First-principles data

1. V2Ni13 (001) surface [P-1, #2], 12.3 Å film: GGA-PBEsol surface formation energy 2.82 J/m2